Calculated properties

Pd₃Ni₃Ge₂Si (P6̄2m) / HSE / electronic density of states near the Fermi level (within about 0.2 eV) 0.199 states/eV per atom
ScZrPSe (R3m) / GGA-PBEsol / E_form -1.56 eV atom⁻¹